First-principles data

Q: What does SevenNet-0 (machine-learned potential) give for the (101) CuO surface [P4₂/mmc] (5.1 Å thin film)?
A: The surface energy is 0.52 J/m².

Q: What does PBE give for the (010) CoNiSi₂ surface [Pmn2₁] (5.2 Å thin film)?
A: The surface energy is 2.47 J/m².

Q: What does r2SCAN give for the (010) Sb₄SeTe₅ surface [C2/m] (8.5 Å thin film) (remark: doubtful: it includes the strain energy of another functional's geometry)?
A: The surface energy is 0.22 J/m².

Q: What does PBEsol give for the (100) anti-Ruddlesden–Popper Ca₄Bi₂O surface (11.8 Å thin film)?
A: The surface energy is 0.93 J/m².

Q: What does PET-OMat-S (machine-learned potential) give for the (100) Zr₃Ga₂ surface [P4/mbm] (3.7 Å thin film)?
A: The surface energy is 1.94 J/m².

Task: estimate the MACE-MPA-0 (machine-learned potential) result for the (101̄0) NbReSi surface [P6̄2m] (17.8 Å thin film).
Answer: surface energy 2.60 J/m²

Task: estimate the LDA result for the (112̄0) ScInN₂ surface [R3̄m] (8.2 Å thin film) (remark: doubtful: it includes the strain energy of another functional's geometry).
Answer: surface energy 2.39 J/m²

Task: estimate the PET-OMat-S+D3(BJ) (machine-learned potential) result for the (100) Ga₂AlNAs₂ surface [I4̄m2] (7.6 Å thin film).
Answer: surface energy 0.80 J/m²

Q: What does MACE-MPA-0 (machine-learned potential) give for the (11-20) surface of Mg2SSe [R-3m] (9.4 Å film)?
A: The surface energy is 0.68 J/m².

Task: estimate the PBEsol result for the (010) InGa₂As₃ surface [Imm2] (18.7 Å thin film) (remark: doubtful: it includes the strain energy of another functional's geometry).
Answer: surface energy 0.70 J/m²

Task: estimate the PBEsol result for the (100) Mg₂SnSiN₄ surface [I4̄] (7.1 Å thin film) (remark: doubtful: the cells may differ in a second way, such as a distortion that only some of them made, so their differences needn't come from the stated change).
Answer: surface energy 2.98 J/m²

Task: estimate the PBE result for the (010) HfNbO₄ surface [Pmmn] (3.6 Å thin film).
Answer: surface energy 0.66 J/m²

Q: What does PBE give for the (110) surface of stishovite (SiO₂) [P4₂/mnm] (9.0 Å thin film)?
A: The surface energy is 1.15 J/m².
As measured, SiO2 (amorphous) has a mean surface energy of 0.26 J/m² (296 K, total surface energy, anhydrous, heat of solution).

Task: estimate the PBE result for the (111) surface of NbIr3 [Pm-3m] (9.1 Å film).
Answer: surface energy 2.56 J/m²

Q: What does PBEsol give for the (001) KNaTe surface [Pnma] (18.5 Å thin film)?
A: The surface energy is 0.30 J/m².

Q: What does SevenNet-0 (machine-learned potential) give for the (112̄0) InGa₂Al₂Sb₅ surface [R3m] (4.5 Å thin film)?
A: The surface energy is 0.31 J/m².

Q: What does r2SCAN give for the (010) TaNbC₂ surface [C2/m] (6.3 Å thin film) (remark: doubtful: it includes the strain energy of another functional's geometry)?
A: The surface energy is 3.38 J/m².

Task: estimate the PBE result for the (010) surface of CaMgSi [Pnma] (4.4 Å film) (remark: doubtful: it includes the strain energy of another functional's geometry).
Answer: surface energy 1.00 J/m²

Task: estimate the r2SCAN result for the (112̄0) Sc₂OSeTe surface [R3m] (3.7 Å thin film) (remark: doubtful: it includes the strain energy of another functional's geometry).
Answer: surface energy 0.42 J/m²

Task: estimate the PBEsol result for the (110) HfSiO₄ surface [I4₁/amd] (4.6 Å thin film).
Answer: surface energy 1.38 J/m²

Q: What does r2SCAN give for the (010) TaW surface [Cmme] (9.2 Å thin film)?
A: The surface energy is 2.94 J/m².

Task: estimate the LDA result for the (11-20) surface of TiS [P-6m2] (9.6 Å film).
Answer: surface energy 2.17 J/m²

Task: estimate the SevenNet-l3i5 (machine-learned potential) result for the (001) surface of HfTiO4 [P2/c] (7.6 Å film).
Answer: surface energy 1.03 J/m²

Q: What does BLYP give for the (0001) Te-I surface (6.0 Å thin film) (remark: doubtful: it includes the strain energy of another functional's geometry)?
A: The surface energy is -0.01 J/m².

Task: estimate the vdW-DF-C09 result for the (110) surface of LuAuSn [F-43m] (9.4 Å film) (remark: doubtful: it includes the strain energy of another functional's geometry).
Answer: surface energy 1.63 J/m²

Task: estimate the PET-MAD-S 1.6 (machine-learned potential) result for the (110) B1 PbSe surface (6.4 Å thin film).
Answer: surface energy 0.60 J/m²

Task: estimate the SevenNet-0 (machine-learned potential) result for the (0001) 4H-Ag surface (7.2 Å thin film).
Answer: surface energy 0.74 J/m²
When Ag (Fm-3m) is measured, the mean surface energy is 1.14 J/m² (crystal-vapor).

Task: estimate the MEAM (force field) result for the (001) FeCo₄ surface [Immm] (6.3 Å thin film).
Answer: surface energy 2.06 J/m²

Q: What does PBE give for the (010) Ga₃PAs₂ surface [Imm2] (12.0 Å thin film)?
A: The surface energy is 0.57 J/m².

Task: estimate the PET-OMat-S (machine-learned potential) result for the (112̄0) Al₂NP surface [R3m] (6.9 Å thin film).
Answer: surface energy 0.50 J/m²

Task: estimate the PBE+D3 result for the (111) Cs₂SnI₆ surface [Fm3̄m] (6.7 Å thin film) (remark: doubtful: it includes the strain energy of another functional's geometry).
Answer: surface energy 0.16 J/m²

Q: What does PBEsol give for the (001) surface of rock-salt LuS [Fm-3m] (15.9 Å film)?
A: The surface energy is 0.70 J/m².